Calculated properties

When the gas-phase dissociation HfBr(NMe2)2 → HfBr(NMe2) + NMe2 is calculated with ωB97M-V//ωB97X-D3(BJ) (remark: not checked against measurements; the spin-orbit correction may lower a closed shell slightly too much), the bond dissociation energy at 0 K is 3.82 eV.
When the dissociation of gaseous SeS into Se and S atoms is calculated with ωB97M-V//ωB97X-D3(BJ) (remark: not checked against measurements), the bond dissociation energy at 0 K is 3.75 eV.
We ran PBE0-D3(BJ)//ωB97X-D3(BJ) on the vapor-phase elimination of atomic Cl from AlCl(NH₂) to give Al(NH₂) (remark: not checked against measurements) and found that its bond dissociation energy at 0 K is 3.42 eV.
We ran ωB97M-V//ωB97X-D3(BJ) on the gas-phase dissociation SiMe3(nPr) → SiMe3 + nPr (remark: not checked against measurements) and found that its bond dissociation energy at 0 K is 3.87 eV.
We ran ωB97M-V//ωB97X-D3(BJ) on the removal of PH₃ from gaseous NbCl₅(PH₃) to leave NbCl₅ (remark: not checked against measurements) and found that its bond dissociation energy at 0 K is 0.54 eV.
We ran r2SCAN-D4//ωB97X-D3(BJ) on the gas-phase dissociation SnF4(SMe2) → SnF3(SMe2) + F (remark: not checked against measurements) and found that its bond dissociation energy at 0 K is 4.62 eV.
We ran B2GP-PLYP-D3(BJ)//ωB97X-D3(BJ) on the gas-phase dissociation SiH2(OEt) → SiH(OEt) + H (remark: not checked against measurements) and found that its bond dissociation energy at 0 K is 2.31 eV.
We ran PBE0-D3(BJ)//ωB97X-D3(BJ) on the gas-phase dissociation InMePh → InPh + CH3 (remark: not checked against measurements) and found that its bond dissociation energy at 0 K is 1.07 eV.
When the removal of PF₃ from gaseous Rh(PF₃)₄ to leave Rh(PF₃)₃ is calculated with B2GP-PLYP-D3(BJ)//ωB97X-D3(BJ) (remark: not checked against measurements), the bond dissociation energy at 0 K is 1.48 eV.
We ran ωB97M-V//ωB97X-D3(BJ) on the gas-phase dissociation InMe(OH2) → In(OH2) + CH3 (remark: not checked against measurements) and found that its bond dissociation energy at 0 K is 2.34 eV.
We ran r2SCAN-D4//ωB97X-D3(BJ) on the gas-phase dissociation InMe2(CH2Ph) → InMe(CH2Ph) + CH3 (remark: not checked against measurements) and found that its bond dissociation energy at 0 K is 2.33 eV.
We ran r2SCAN-D4//ωB97X-D3(BJ) on the gas-phase dissociation Rh(MeCp)(C2H4) → Rh(C2H4) + MeCp (remark: not checked against measurements) and found that its bond dissociation energy at 0 K is 3.27 eV.
We ran B2GP-PLYP-D3(BJ)//ωB97X-D3(BJ) on the removal of AsH₃ from gaseous AlCl₂(AsH₃) to leave AlCl₂ (remark: not checked against measurements) and found that its bond dissociation energy at 0 K is 0.44 eV.
We ran PBE0-D3(BJ)//ωB97X-D3(BJ) on the gas-phase dissociation CH2FCHF2 → CH2FCHF + F (parent molecule: 1,1,2-trifluoroethane) (remark: not checked against measurements) and found that its bond dissociation energy at 0 K is 4.90 eV.
When the gas-phase dissociation AlMe2(PH3) → AlMe2 + PH3 is calculated with CCSD(T)//ωB97X-D3(BJ) (remark: not checked against measurements), the bond dissociation energy at 0 K is 0.40 eV.
We ran PBE0-D3(BJ)//ωB97X-D3(BJ) on the gas-phase dissociation PN → P + N (parent molecule: phosphorus mononitride) (remark: not checked against measurements) and found that its bond dissociation energy at 0 K is 5.90 eV.
We ran B2GP-PLYP-D3(BJ)//ωB97X-D3(BJ) on the gas-phase dissociation SiEtCl3 → SiCl3 + C2H5 (remark: not checked against measurements) and found that its bond dissociation energy at 0 K is 3.80 eV.
When the gas-phase dissociation Se(vinyl) → Se + C2H3 is calculated with B2GP-PLYP-D3(BJ)//ωB97X-D3(BJ) (remark: not checked against measurements), the bond dissociation energy at 0 K is 3.16 eV.
When the gas-phase dissociation tBuOH → CH3C(CH2)(CH3)OH + H (parent molecule: tert-butanol) is calculated with ωB97M-V//ωB97X-D3(BJ) (remark: not checked against measurements), the bond dissociation energy at 0 K is 4.35 eV.
We ran r2SCAN-D4//ωB97X-D3(BJ) on the gas-phase dissociation GeBr → Ge + Br (remark: not checked against measurements; an atom's spin-orbit lowering may be too small) and found that its bond dissociation energy at 0 K is 3.66 eV.
We ran ωB97M-V//ωB97X-D3(BJ) on the gas-phase dissociation GeMe3(dmae) → GeMe3 + dmae (dmae: 2-dimethylaminoethoxo) (remark: not checked against measurements) and found that its bond dissociation energy at 0 K is 4.01 eV.
When the gas-phase dissociation LaH(OMe)2 → La(OMe)2 + H is calculated with ωB97M-V//ωB97X-D3(BJ) (remark: not checked against measurements), the bond dissociation energy at 0 K is 2.89 eV.
We ran B2GP-PLYP-D3(BJ)//ωB97X-D3(BJ) on the vapor-phase elimination of atomic H from CF₃OCH₃ to give CF₃OCH₂ (parent molecule: methyl trifluoromethyl ether) (remark: not checked against measurements) and found that its bond dissociation energy at 0 K is 4.19 eV.
We ran B2GP-PLYP-D3(BJ)//ωB97X-D3(BJ) on the vapor-phase elimination of atomic F from WF₄(NH₂) to give WF₃(NH₂) (remark: not checked against measurements) and found that its bond dissociation energy at 0 K is 5.29 eV.
We ran PBE0-D3(BJ)//ωB97X-D3(BJ) on the gas-phase dissociation Nb(O)Me3 → NbMe3 + O (remark: not checked against measurements) and found that its bond dissociation energy at 0 K is 7.85 eV.
When the vapor-phase elimination of atomic H from GeH(OH)₃ to give Ge(OH)₃ is calculated with B2GP-PLYP-D3(BJ)//ωB97X-D3(BJ) (remark: not checked against measurements), the bond dissociation energy at 0 K is 3.46 eV.
We ran ωB97M-V//ωB97X-D3(BJ) on the gas-phase dissociation Mo(CO)5(PMe3) → Mo(CO)4(PMe3) + CO (remark: not checked against measurements) and found that its bond dissociation energy at 0 K is 1.63 eV.
We ran B2GP-PLYP-D3(BJ)//ωB97X-D3(BJ) on the gas-phase dissociation AlMe2(Me-amd) → AlMe(Me-amd) + CH3 (Me-amd: N,N'-dimethylacetamidinato) (remark: not checked against measurements) and found that its bond dissociation energy at 0 K is 3.59 eV.
We ran ωB97M-V//ωB97X-D3(BJ) on the gas-phase dissociation HNEtMe → NHEt + CH3 (parent molecule: ethylmethylamine) (remark: not checked against measurements) and found that its bond dissociation energy at 0 K is 3.42 eV.
When the gas-phase dissociation SnOI → SnI + O is calculated with B2GP-PLYP-D3(BJ)//ωB97X-D3(BJ) (remark: not checked against measurements), the bond dissociation energy at 0 K is 3.24 eV.
When the gas-phase dissociation GeMe2(CF3) → GeMe(CF3) + CH3 is calculated with B2GP-PLYP-D3(BJ)//ωB97X-D3(BJ) (remark: not checked against measurements), the bond dissociation energy at 0 K is 2.04 eV.
When the gas-phase dissociation WCl5 → WCl4 + Cl is calculated with B2GP-PLYP-D3(BJ)//ωB97X-D3(BJ) (remark: not checked against measurements), the bond dissociation energy at 0 K is 2.87 eV.